{"formula": "the reaction cyclo[C(CH3)(Si)CHCHCHCH]* → (MeCp)* + Si* on Si-terminated PtSi(011) (axes b < a < c)", "xc": "r2SCAN+rVV10//rev-vdW-DF2", "remark": "not checked against measurements", "reaction energy at infinite separation of the adsorbed species [eV]": -0.06}
{"formula": "CH3CH(CH3)NH2 adsorbed on Ni/Si-terminated NiSi(010) (axes b < a < c)", "xc": "r2SCAN+rVV10//rev-vdW-DF2", "remark": "the same calculation in rev-vdW-DF2 missed its lab check on binding energies", "harmonic ΔG_ads at 200 °C, 10 Pa [eV]": -0.45, "harmonic ΔG_ads at 300 °C, 10 Pa [eV]": -0.19, "harmonic ΔG_ads at 400 °C, 10 Pa [eV]": 0.07}
{"formula": "gas-phase dissociative ionization e⁻ + RhCp(PF3) → Rh(PF3)⁺ + Cp + 2 e⁻", "xc": "PBE0-D3(BJ)//ωB97X-D3(BJ)", "remark": "not checked against measurements; a ground state's spin is unsure", "thermochemical threshold E_th(0 K) [eV]": 10.56}
{"formula": "the gas-phase oxidative addition Ir(acac)(cod) + SiH4 → IrH(SiH3)(acac)(cod)", "case": "acac: acetylacetonate, cod: 1,5-cyclooctadiene", "xc": "transition-state theory with Eckart tunneling on r2SCAN-D4//ωB97X-D3(BJ)", "remark": "the same calculation in ωB97M-V missed its lab check on rates; may be far slower at low pressure", "log₁₀ of the rate coefficient in cm³ molecule⁻¹ s⁻¹ at 100 °C in the high-pressure limit": -17.5, "log₁₀ of the rate coefficient in cm³ molecule⁻¹ s⁻¹ at 200 °C in the high-pressure limit": -16.7, "log₁₀ of the rate coefficient in cm³ molecule⁻¹ s⁻¹ at 300 °C in the high-pressure limit": -16.2, "log₁₀ of the rate coefficient in cm³ molecule⁻¹ s⁻¹ at 400 °C in the high-pressure limit": -15.7}
{"formula": "clean W(110)", "case": "reaction Hf(NMe2)4 → C8H23HfN4* + H* (by C-H scission; Hf(NMe2)4 = tetrakis(dimethylamido)hafnium) at a full inhibitor layer of 1-hexyne (bound by BuCCH → C6H9* + ½ H2; 5.4 per nm²), less one molecule per cell,, 1.48 nm² cell", "xc": "optB88-vdW//r2SCAN+rVV10", "remark": "not checked against measurements; a product has no bond to the surface, and might desorb", "ΔE_r for forming the adsorbed products from the non-interacting reactants [eV]": 0.08}
{"formula": "an extra Zn atom in phosphosilicate glass with one P to eight Si", "case": "charge +1, mean over cells' lowest sites", "xc": "r2SCAN", "remark": "this method missed its lab check; the glass is a bond-switching model", "first-neighbour distance of the Zn atom [Å]": 1.96}
{"formula": "Rh(cyclo[C(CHCH3)CHCHCHCH]) adsorbed on Rh(111) precovered with 4.0 N per nm²", "case": "1.01 nm² cell", "xc": "optB88-vdW//rev-vdW-DF2", "remark": "the same calculation in rev-vdW-DF2 missed its lab check on clean surfaces; it binds differently on the clean surface", "adsorption energy penalty vs. the clean surface (positive = weaker binding) [eV]": 0.01}
{"formula": "isolated neutral O–La diatomic system", "case": "lowest electronic state found", "xc": "scalar-relativistic r2SCAN", "remark": "the basis may hold a barely bound electron too tightly", "ΔE from the lowest to the next-lowest electronic configuration found at R = 0.35 Å [eV]": 0.29}